r2SCAN+U+rVV10 gives the (40-1) surface of WOF6 in Cm a surface formation energy of 0.13 J m⁻².